DFT results

## MgPt2In in I4/mmm, +3% biaxial strain in the (001) plane
optB88-vdW results
N(E) within ~0.2 eV of EF: 0.486 states/eV per atom
⟨vF⟩: 6.770 10⁵ m/s
E_strained − E_unstrained: 4.139 meV atom⁻¹
mean in-plane stress σ∥ (positive = tensile): 1.061 GPa

## BaSrPdAg in F4̄3m, #216
HSE06 results
N(E) within ~0.2 eV of EF: 0.501 states/eV per atom
⟨vF⟩: 5.757 10⁵ m/s
Hill-averaged shear modulus GH: 12.53 GPa
Hill-averaged Young's modulus: 32.96 GPa
elastic stiffness constant C11: 53.17 GPa
elastic stiffness constant C12: 18.08 GPa

## Ti₂Nb₃N₅ in P6̄m2, #187
LDA (VWN) results
N(E) within ~0.2 eV of EF: 0.512 states/eV per atom
highest spin moment of any atom: 0.000 Bohr magnetons

## CoSi₂Al₆ in P6̄2m, #189
BEEF-vdW results
N(E) within ~0.2 eV of EF: 0.223 states/eV per atom

## SnCdSeTe in P4mm
HISS results
N(E) within ~0.2 eV of EF: 0.104 states/eV per atom

## MgHg₃S₂Se₂ in R3̄m, #166, on the lattice of MgPb3S2Se2
BEEF-vdW results
N(E) within ~0.2 eV of EF: 0.519 states/eV per atom

## CdSb2 in I4122
vdW-DF-cx results
N(E) within ~0.2 eV of EF: 0.098 states/eV per atom

## Sc4C2SSe in P-6m2
rVV10 results
N(E) within ~0.2 eV of EF: 0.093 states/eV per atom